Within PBEsol ΔSCF on r2SCAN+rVV10 geometries, a surface Rh atom (bonded to 9 Rh, and to N of the adsorbate; 0.1 Å above the adsorbate-free surface's top heavy atom) beside intact adsorbed NH3 on bare Rh(111) (coverage 1.01 per nm²) is found to have a Rh 3d5/2 core-level binding energy relative to EF (calibrated against one experimental peak) of 307.14 eV and a Rh 3d5/2 core-level shift with respect to the substrate line of -0.08 eV.